orthorhombic SnGe (Pmma)
functional: rSCAN
density of states within about 0.4 eV of the Fermi level: 0.084 states/eV per atom